First-principles data

At the PBE level, Mg2Zn2TeSe3 (space group Fmm2) (-0.75% biaxial strain in the (001) plane) shows a theoretical band gap E_g of 1.53 eV.